We ran PBEsol on r2SCAN+rVV10 geometries on a proton bound to O at the head-to-tail 90° domain wall on (011) in polar orthorhombic (Pca21) HfO2 (a twin that exchanges b and c, by the operation (a,c,b), charge +1, defect at (0.25, 0.75, 0.75) of the non-polar parent's cell, 3-fold O site, one defect per 74 Å² of wall, wall moving with oxygen staying in its cation tetrahedron) (remark: not checked against measurements) and found that its barrier for the same area of wall without the defect is 0.079 eV.